| formula | symmetry | theory | bulk modulus [GPa] |
|---|---|---|---|
| Zn3CoO4 | P3m1 | r²SCAN+U | 149 |